First-principles data

harmonic transition-state theory on RPBE//rev-vdW-DF2 predicts that hydrogen loss from adsorbed Si3H8 (Si3H8* → SiH3SiH2SiH2* + H*) on the Ni/Si-terminated NiSi(010) slab with bulk axes b < a < c (remark: the barrier may be too low, as DFT didn't follow the whole path) has a log10 of the reverse rate constant in s⁻¹ at 300 °C, per site at unit coverages of 7.7 and a log10 of the fraction of gas-phase collisions with the surface that lead to reaction at 300 °C of -3.3. rev-vdW-DF2 predicts that an ordered monolayer of the amine C8H19N (R-NH2 → RNH2*, R = octyl) on bare Mo(110) (3.58 molecules per nm², 1 per cell) (remark: this kind of calculation missed its lab check; such changes were mostly too negative) has a work function shift relative to the uncoated surface of -2.25 eV. ωB97X-D3(BJ) predicts that gaseous COBr2⁻ (doublet, anion of: carbonyl bromide) has a vibrational zero-point energy of 0.189 eV. DFT-r2SCAN predicts that a P dopant on a Si site (P_{Si}) in hafnon (hafnium silicate) (N↑ − N↓ equivalent to 1 μB at q = -4 and 0 μB at q = -5) (remark: it has rearranged away from the named sites; one charge is never the lowest (negative U); an unsure charge correction; one vibration describes it poorly; such values missed their lab check) has a SHR in charge state -4, from the geometry of charge state -5 of 32, a ħω_eff, charge state q = -4, along the -4/-5 configuration coordinate of 51 meV, a SHR in charge state -5, from the geometry of charge state -4 of 49, a ħω_eff, charge state q = -5, along the -4/-5 configuration coordinate of 28 meV and an emission bandwidth at 0 K for hole capture by a center of charge -5 of 0.48 eV. PBEsol ΔSCF on r²SCAN+rVV10 geometries gives an F atom (in CHF2; bonded to C; one of 2 alike) of reacted CF2 (turned into CHF2 (with H from the slab, on Ru)) on Ru(0001), with a full layer of H in fcc hollows (coverage 0.99 per nm²) (remark: its lab check passed, but had no case like this; other products may be lower) a F 1s BE (vs. EF, one-point calibration to experiment) of 685.69 eV. r²SCAN+rVV10 gives the etch step (*Si)SiF3 + HF(g) → *SiH + SiF4(g) (HF breaking the last Si-Si back bond; once the site has reacted with 2 HF) on silicon (100)-(2×1) with a single hydrogen on each dimer atom (surface unit cell of 1.18 nm²) (remark: this method missed its lab check on barriers) an intrinsic activation energy (relative to the adsorbed reactant) of 1.45 eV, a transition-state energy relative to the separated reactants of 1.18 eV, a backward barrier from the adsorbed product state of 2.96 eV and an overall energy barrier, desorption included (largest energy rise from any state to any later state) of 1.45 eV. rev-vdW-DF2 gives Sn_2 on α-cristobalite SiO2(101) with 4.9 F/nm² (lowest-energy structure found, unreacted with the surface) (remark: the same calculation in r2SCAN+rVV10 missed its lab check; the flat form isn't level) an Eb = [n E_adatom/slab − E_cluster/slab − (n − 1) E_slab]/n of 1.19 eV and a detachment energy of one atom to an isolated adatom of 2.38 eV. r²SCAN+rVV10 predicts that Si2H6 on amorphous HfO2 with 6.7 OH/nm² (associative (non-dissociative) adsorption at 0.84 nm⁻²) (remark: one small patch, and a learned potential made the glass) has a length of the shortest adsorbate-to-surface H-Hf bond of 2.54 angstrom, a largest adsorption-induced change in Si-H bond length of 0.007 angstrom and a largest-magnitude change in Si-Si bond length on adsorption (signed) of 0.005 angstrom. PBEsol on r²SCAN geometries predicts that 1/3[2-1-10](0001) slip in gallium arsenide (GaAs) (No. 186) (slip between the widely spaced atomic planes (shuffle)) (remark: not checked against measurements) has a γ_usf with in-plane atomic positions held fixed and relaxation along the plane normal of 1173 mJ/m². r²SCAN+rVV10 predicts that a free-standing (100)-cut membrane of rutile-structured TiO2 (P42/mnm) comprising 6 cationic layers (1 adsorbed NH3 per face in a 2×2 cell (54 Å²)) (remark: not checked against measurements) has a magnitude of the in-plane cation–anion polar displacement at the film center of 0.083 angstrom and an absolute value of the out-of-plane polar displacement u_OOP (cations relative to anions, slab centre) of 0.000 angstrom. optB88-vdW//rev-vdW-DF2 gives W(CO)2* → W(CO)* + CO* on W(110) (remark: the same calculation in rev-vdW-DF2 missed its lab check) an activation barrier relative to the adsorbed reactant of 1.05 eV. ωB97X-D3(BJ) gives the reactant complex of the gas-phase reaction MoO2Br2 + SiH(OSiH3)3 → MoO2(Si(OSiH3)3)Br + HBr (singlet; second reactant: a molecular model of a hydride; surface modeled: silica) a scissile Mo–Br bond distance of 2.42 angstrom, a Mayer bond order of the Mo–Br bond broken in the reaction of 1.01, a scissile H–Si bond distance of 1.47 angstrom, a Mayer bond order of the H–Si bond broken in the reaction of 0.99, a Mo–Si distance (bond formed in the reaction) of 3.48 angstrom and a Mayer bond order of the new Mo–Si bond made by the reaction of 0.00.